Computed values

Calculations on Pb3BPO3 (space group P63/mmc) with r2SCAN+rVV10 yield an elastic stiffness coefficient c44 of 17.27 GPa, a Poisson's ratio (Hill) of 0.301, a polycrystalline longitudinal sound velocity of 3.345 km/s, a transverse wave speed cT in a polycrystalline solid of 1.785 km/s and a Debye temperature from elastic constants of 226.7 K. Calculations on Zn2Hg2S3Se (space group P3m1) with r2SCAN yield a volume of 23.4 A^3/atom.